DFT results

β-ZrF4(100) carrying one extra ZrF4 formula unit, ligand transfer F* + AlCl(CH3)2 → Cl* + AlF(CH3)2, which hands Cl to the added Zr atom (originally bonded to 6 F; already with 2 Cl in place of as many F), lateral cell area of 1.54 nm² | r²SCAN+rVV10 | Bader charge on the reacting Zr atom in the transition state 2.64 e | Bader charge on the reacting F atom in the transition state -0.79 e | Bader charge on the reacting Al atom in the transition state 2.35 e | Bader charge on the reacting Cl atom in the transition state -0.60 e
hydroxylated hexagonal La2O3(0001), with 10.0 OH per nm², reaction O-Zr(NEtMe)3* + H2O → O-Zr(NEtMe)2(OH)* + HNEtMe (co-reactant's ligand exchange; following O-H* + Zr(NEtMe)4 → O-Zr(NEtMe)3* + HNEtMe; the grafted Zr is bonded to one O and one OH of the surface), 1.20 nm² cell | r²SCAN+rVV10 (remark: the saddle covers only a later part of the step) | Bader charge on the reacting Zr atom in the transition state 2.57 e | Bader charge on the reacting N atom in the transition state -1.23 e
fluorinated m-ZrO2(-111), F areal density 18.0 × 10¹⁴ cm⁻², ligand transfer F* + SiHCl(CH3)2 → H* + SiFCl(CH3)2, which hands H to a top Zr atom (originally bonded to 5 F and 3 O), lateral cell area of 1.33 nm² | r²SCAN+rVV10 (remark: the starting site has a lower form; the surface is metastable, as it has a lower form) | Bader charge on the reacting Zr atom in the transition state 2.65 e | Bader charge on the reacting F atom in the transition state -0.84 e | Bader charge on the reacting Si atom in the transition state 3.00 e | Bader charge on the reacting H atom in the transition state -0.49 e